[PET-OMAD-S (machine-learned potential)] MgAl (space group Cmcm, no. 63): heat of formation = 0.02 eV per atom
[SG4] NaCuS (space group P-6m2, no. 187): heat of formation = -0.60 eV per atom
[DFT (PBEsol)] RbCuO (space group I4/mmm, no. 139): heat of formation = -0.95 eV per atom
[BLYP] Sr3In2SnGe (space group Imm2, no. 44): heat of formation = -0.61 eV per atom